compound  space group  system  functional  remark  result
polar orthorhombic HfO₂ whose cation sites are 3.12% La and 3.12% Al, with 1.56% of the O sites vacant to compensate  -  0 GPa, one Hf₃₀LaAlO₆₃ quasirandom supercell, lowest of the unconstrained ferroelectric switching paths found, 32 formula units  HSE06 on r²SCAN+rVV10 geometries  not checked against measurements  switching barrier 27.2 meV per formula unit
H atom elimination from CHClBr upon gas-phase electron capture to leave the CClBr⁻ anion  -  -  ωB97M-V//ωB97X-D3(BJ)  not checked against measurements  thermochemical threshold energy at 0 K 1.96 eV
Pca2₁ ZrO₂ with 12.5% Ce on the cation sites  -  zero external stress, random alloy modelled by one Zr₂₈Ce₄O₆₄ SQS  DFT (PBEsol)  -  lattice constant a 5.290 Å; lattice constant b 5.102 Å; lattice constant c 5.129 Å
monoclinic HfO₂  P2₁/c  boron in an interstitial position (Bᵢ), N↑ − N↓ equivalent to 0 μB at q = +3 and 1 μB at q = +2, higher-lying local minimum at q = +3  HISS  one charge is never the lowest (negative U); such values missed their lab check  relaxation energy (charge +3, from the geometry of charge +2) 2.27 eV; Huang Rhys factor (charge +3, from the geometry of charge +2) 56; effective phonon energy (charge +3, along the +3/+2 configuration coordinate) 37 meV; effective phonon energy (charge +2, along the +3/+2 configuration coordinate) 46 meV
an isolated pair of neutral Ar and Cd atoms  -  lowest electronic state found, head-on collision, by centre-of-mass energy  scalar-relativistic LDA  not checked against measurements  distance of closest approach (at 1000 eV) 0.582 Å; distance of closest approach (at 3000 eV) 0.3942 Å
ferroelectric Pca2_1 Hf₀.₅Zr₀.₅O₂(001) film sandwiched between Ti-terminated TiN(111) electrodes under short-circuit conditions  -  8 cation planes thick, ordered alloy, at +2% biaxial strain, rock-salt TiN strained to fit the film, abrupt single-domain model, polarization counted from cubic fluorite, at the interface that the polarization points toward  r²SCAN+rVV10  not checked against measurements; the film reconstructed here  distance from the film's outermost cations to the electrode's first plane 2.60 Å; buckling of the electrode's first plane 0.25 Å; Bader charge of the nearer half of the electrode 5.99 e/nm²; mean Bader charge of the film's outermost O -1.40 e; greatest height of the film's O beyond its outermost cations 1.53 Å
reaction 2 Zn(C2H5)2(g) + MoO2F2(g) → Mo(s) + 2 Zn(C2H5)F(g) + C2H4(g) + 2 CO(g) + 3 H2(g)  -  -  RPBE//rev-vdW-DF2  this method missed its lab check, putting depositions too far uphill  electronic reaction energy 4.36 eV; reaction free energy with each gas at 1 bar (200 °C) 0.51 eV; reaction free energy with each gas at 1 bar (300 °C) -0.14 eV; reaction free energy with each gas at 1 bar (400 °C) -0.80 eV
wurtzite AlN with La on 16.7% of the cation sites  -  (0001) film at +1% biaxial strain, one quasi-random Al40La8N48 cell  r2SCAN meta-GGA  the same calculation in r2SCAN+rVV10 missed its lab check  optical permittivity perpendicular to c 5.11; optical permittivity along c 5.20